First-principles data

We ran transition-state theory on RPBE with r²SCAN+rVV10's prefactor on an isolated Bi adatom at the B-type step (triangular microfacet) on Ir(111) (remark: the same calculation in r2SCAN+rVV10 missed its lab check on barriers) and found that its hop-over (roll-over) step-descent rate per path at 25 °C is 1100 s⁻¹, its hop-over (roll-over) step-descent rate per path at 100 °C is 75000 s⁻¹, its hop-over (roll-over) step-descent rate per path at 250 °C is 9.4e+06 s⁻¹ and its hop-over (roll-over) step-descent rate per path at 400 °C is 1.4e+08 s⁻¹. When atomic I adsorbed on Si-terminated C54-TiSi2(111) precovered with 3.7 N(CH3)2 per nm² (supercell area of 1.36 nm²) is calculated with optB88-vdW//rev-vdW-DF2 (remark: the same calculation in rev-vdW-DF2 missed its lab check on clean surfaces), the binding energy to the surface (negative if bound) is -2.34 eV and the ΔΔE_ads vs. clean surface (positive = weaker binding) is 0.10 eV. When Mo interstitial in a-ZrO2 (q = 0, ensemble mean over amorphous models, lowest-energy site in each) is calculated with r2SCAN (remark: a learned potential made the glass; an electronic state is unsure), the Mo Bader charge is 1.03 e and the total magnetization is 0.7 Bohr magnetons. When tetragonal P42/nmc Hf0.5Zr0.5O2 with Na substituting 6.25% of the cation sites and charge-compensating vacancies on 4.69% of the O sites (fully relaxed, single Hf15Zr15Na2O61 SQS) is calculated with r²SCAN+rVV10 (remark: the tetragonal cell is distorted, and is tetragonal only on average), the average Born effective charge of Na is 1.14 e, the average Born effective charge of Hf is 5.21 e, the average Born effective charge of Zr is 5.34 e and the average Born effective charge of O is -2.63 e. We ran PBEsol on rescaled r²SCAN geometries on a freestanding 0.65-nm-diameter nanowire oriented along the [110] direction of platinum silicide (Pt2Si) (I4/mmm, tetragonal) (12 atoms/cell, cell formula Pt8Si4) (remark: not checked against measurements; partly reconstructed from the ideal cut) and found that its formation energy per atom relative to the parent bulk crystal at 0 K is 1.123 eV/atom and its excess energy per unit nominal surface area at 0 K is 1.91 J m⁻². We ran r²SCAN+rVV10 on a Cl atom (bonded to Al, and to Ge of the surface) of intact adsorbed AlMe2Cl on pristine p(2×2)-reconstructed Ge(100) with buckled dimers (θ = 0.78 nm⁻²) (remark: at best metastable, as a reacted form is lower) and found that its interatomic distance between bonded Cl and Al atoms is 2.37 angstrom, its d(Cl–Ge_surf) is 2.42 angstrom and its z − z(top heavy atom of the adsorbate-free surface) is 1.5 angstrom. We ran PBEsol + non-self-consistent spin-orbit coupling on rescaled r²SCAN geometries on a free-standing (100) nanofilm (thickness 0.69 nm) of niobium arsenide (NbAs) (I4_1md, tetragonal) (thickness: 4 atomic layers, adsorbate: N (ordered, top side only), coverage: 2.4 atoms/nm²) (remark: functionals differ widely on its moments; run without spin, though it may be magnetic) and found that its DOS at E_F per conductor atom is 0.847 states/(eV atom). We ran r²SCAN+rVV10//rev-vdW-DF2 on the reaction HI* → H* + I* on Ru(0001) precovered with 2.5 acac per nm² (1.59 nm² cell, acac: acetylacetonate) (remark: the same calculation in rev-vdW-DF2 missed its lab check on clean surfaces' barriers; the layer rearranges into a higher form than its reference, and a lower one may exist; a lower path, on which other bonds change too, may exist; any barrier to entering the layer is left out; the saddle is mainly another motion than the bond's breaking) and found that its energy of the activated complex relative to the reactant in the gas phase is -0.16 eV. When a C atom (in a molecule with no bond to the surface; bonded to N and 2 C; C-N 1.35 Å, C-C 1.39 to 1.41 Å) of intact adsorbed benzotriazole on β-Si3N4 (0001) with surface densities of 6.0 nm⁻² for NH2 and 6.0 nm⁻² for NH (θ = 0.67 nm⁻²) is calculated with PBEsol ΔSCF on r²SCAN+rVV10 geometries (remark: its lab check passed, but had no case like this), the C 1s core-level binding energy (CLBE, from the surface's pre-adsorption vacuum level, aligned to one measured peak) is 290.07 eV. We ran PBE0-D3(BJ)/SMD//B3LYP-D4 on the reaction Si(OH)3-Si(SiH3)3 + F⁻ (Si-Si cleavage, aqueous, Si cluster model) (microsolvated by 3 extra waters, 1 mol/L etchant, associative route) (remark: this method missed its lab check) and found that its ΔG(separated reactants → reactant complex) at 25 °C is 9.6 kJ mol⁻¹, its ΔG of TS1 for Si-F bond formation at 25 °C with respect to the separate reactants is 47.3 kJ mol⁻¹, its Gibbs free energy at 25 °C of adduct intermediate Int1 referenced to the infinitely separated reactants is 26.9 kJ mol⁻¹, its second-intermediate free energy referenced to the free reactants (bond broken, entering group bonded to the centre, 25 °C) is -7.8 kJ mol⁻¹, its Gibbs energy ΔG of transition state 3 (hydrogen transfer step) with respect to infinitely separated reactants at 25 °C is 5.0 kJ mol⁻¹ and its product-complex free energy at 25 °C, referenced to the free reactants is -49.4 kJ mol⁻¹. We ran rev-vdW-DF2 on the reaction CH4* → CH3* + H* on Al-terminated γ-TiAl(110) precovered with 4.4 Al(CH3) per nm² (supercell area of 1.37 nm²) and found that its length of the breaking C-H bond in the transition state is 1.53 angstrom, its magnitude of the imaginary vibrational wavenumber at the saddle point, slab kept rigid is 1221 1/cm, its transition-state net Bader charge of the adsorbate is -0.93 e and its ZPE correction to the forward barrier is -0.16 eV. When Ar migration by the interstitial mechanism in CoSi2 (Fm-3m) (at rest Ar takes a site of Co and pushes that atom out) is calculated with PBEsol on rescaled r²SCAN geometries (remark: not checked against measurements; the small cell strains the saddle, raising its energy; an unconverged hop may be higher; a lower path may have been missed), the classical energy barrier to three-dimensional migration (no ZPE) is 2.86 eV and the energy barrier to diffusion in 3D with zero-point vibrational energy from r2SCAN is 2.85 eV. We ran LAK on r²SCAN geometries on an O atom (bonded to 1 In and 2 Zn; to 1 In and 3 Zn without the defect; 3.05 Å from the defect) at an O vacancy (charge 0; the missing O was bonded to 1 In and 3 Zn; nearest metals Zn at 1.5 Å, Zn at 1.5 Å, In at 2.1 Å, Zn at 2.5 Å and Zn at 3.0 Å) in amorphous oxide of In and Zn in the atomic ratio 1:3 (remark: such values missed their lab check; a learned potential made the glass; it may ionize in a larger cell) and found that its nuclear quadrupole coupling constant C_Q of ¹⁷O is 3.27 MHz. We ran r²SCAN on HSE06 geometries on an Ir_Ga center in hexagonal GaN (charge +1, spin 1/2, about Cs symmetry, nucleus: Ga with 4 N at 1.94 to 1.98 Å, 3.26 Å from the atom with the most spin, mean of 2 alike) (remark: the isotropic part lacks core polarization; in a test radical the isotropic part was over 25% off the all-electron value) and found that its A_iso(⁶⁹Ga) is 43.5 MHz and its b(⁶⁹Ga) (axial hf term, A∥ = a + 2b) is 2.91 MHz. We ran HSE06 on Zn on Y's site in cubic Y2O3 (Ia-3) (charge 0, spin 1/2, on the Y site with 6 O at a mean 2.28 Å, about C1 symmetry, nucleus: Y with 6 O at 2.23 to 2.37 Å, 2.37 Å from the atom with the most spin) (remark: a lower, rearranged state exists) and found that its spin density integrated over the atom's Voronoi cell is -0.006 electrons, its local s-channel spin population (PAW-sphere projection) is -0.001 electrons, its net p-electron spin within the atom's projector augmented-wave sphere is -0.005 electrons and its N_d↑ − N_d↓ in the atom's PAW sphere is -0.007 electrons. When C on In's site in wurtzite InN (P63mc) (charge +1, C relaxed off the site, no free-carrier scattering, 1e20 defects/cm³, 300 K, relaxation-time approximation) is calculated with r²SCAN + T-matrix and Boltzmann transport (remark: this method missed its lab check on dopants that give free carriers; the defect's scattering is probably a little low), the phonon frequency at 50% cumulative lattice thermal conductivity is 1.7 THz and the phonon mean-free-path threshold below which 50% of heat conduction occurs is 48 nm.